First-principles data

Within HSE06, EuGdAlO₄ [I4mm, #107] is found to have a calculated direct band gap of 1.23 eV.